DFT results

When a periodically ordered alloy containing 1 Y_Al per 2 Al lattice sites in AlN (#186) (hexagonal wurtzite, P3m1-symmetric AlYN2 cell with no net charge, containing pure Y (0001) atomic layers, stretched along [0001], free of lateral and shear stress) is calculated with r²SCAN, the lateral strain ε_lat parallel to [2-1-10] at 1% axial extension is -0.4 %, the lateral strain ε_lat parallel to [2-1-10] at 2.5% axial extension is -0.9 %, the lateral strain ε_lat parallel to [2-1-10] at 5% axial extension is -1.7 %, the lateral strain ε_lat parallel to [2-1-10] at 7.5% axial extension is -2.3 %, the lateral strain ε_lat parallel to [2-1-10] at 10% axial extension is -2.9 % and the lateral strain ε_lat parallel to [2-1-10] at 12.5% axial extension is -3.3 %.